Simulation summary

compound & system & theory & mass-weighted atomic displacement between the relaxed 0 and -1 charge states [amu^½ Å] & maximum ionic displacement between the 0 and -1 charge states [Å] \\
\hline
m-HfO2 & Na_Hf center, μ_tot(q = 0) = 1 μB, μ_tot(q = -1) = 0 μB, q = 0 in a metastable atomic configuration & HISS & 3.34 & 0.17 \\